Calculated properties

Q: What does r2SCAN+rVV10 give for a Cl atom (in Cl3Ti; bonded to Ti; accepting an H bond from O; Cl-Ti 2.34 Å) of the adsorbed product of the step O-H* + TiCl4 → O-TiCl3* + HCl on hydroxylated α-Al2O3(0001) slab carrying 15.3 bridging OH groups per square nanometer of surface (coverage 0.73 per nm²) (remark: the product may have lower forms)?
A: The H···acceptor distance of the hydrogen bond accepted from O is 2.31 Å and the z coordinate relative to the highest non-hydrogen atom of the slab without adsorbate is 2.6 Å.